Q: What does PBEsol ΔSCF on r2SCAN+rVV10 geometries give for a Cl atom (in Cl3H2HfO3Zr; bonded to Zr; accepting an H bond from O; one of 3 alike) of the adsorbed product of the step Hf-O-H* + ZrCl4 → Hf-O-ZrCl3* + HCl (earlier: HfCl4 binds at O-H and loses Cl as HCl, then H2O replaces the grafted group's Cl with OH, releasing HCl (three times)) on α-cristobalite SiO2(101) with 4.9 single silanols per nm² (coverage 0.61 per nm²) (remark: not checked against measurements; the product may have lower forms)?
A: The core-level Cl 2p3/2 binding-energy shift (relative to Cl bonded to Zr in gaseous ZrCl4) is -1.42 eV.

Q: What does PBEsol ΔSCF on r2SCAN+rVV10 geometries give for a Cl atom (bonded to Hf; accepting an H bond from O; one of 4 alike) of intact adsorbed HfCl4 on hydroxylated alpha-phase Al2O3 (0001) with 15.3 × 10¹⁴ bridging OH groups per cm² (coverage = 0.73/nm2) (remark: not checked against measurements)?
A: The core-level Cl 2p3/2 binding-energy shift (relative to Cl bonded to Hf in gaseous HfCl4) is -3.94 eV.

Q: What does r2SCAN ΔSCF on r2SCAN+rVV10 geometries give for a Cl atom (bonded to Al; accepting an H bond from O; one of 2 alike) of intact adsorbed AlCl3 on HfO2 (amorphous, 6.7 surface OH per nm²) (coverage = 0.84/nm2) (remark: not checked against measurements; one small patch, and a learned potential made the glass; a bond of the surface opens)?
A: The core-level Cl 2p3/2 binding-energy shift (relative to Cl bonded to Al in gaseous AlCl3) is -2.29 eV, the initial-state part of the Cl 2p3/2 shift (relative to Cl bonded to Al in gaseous AlCl3) is -1.20 eV and the final-state (screening) part of the Cl 2p3/2 shift (relative to Cl bonded to Al in gaseous AlCl3) is -1.09 eV.

Task: estimate the PBEsol ΔSCF on r2SCAN+rVV10 geometries result for a Cl atom (in Cl2Si; bonded to Si, and to Ru of the surface) of reacted Si2Cl6 (split into ClSi (on Ru), 3 × Cl (on Ru) and Cl2Si (on Ru)) on bare (0001)-oriented ruthenium surface (coverage = 0.99/nm2) (remark: not checked against measurements; other products may be lower).
Answer: core-level Cl 2p3/2 binding-energy shift (relative to Cl bonded to Si in gaseous Si2Cl6, after adding the adsorbate-free surface's work function) -2.17 eV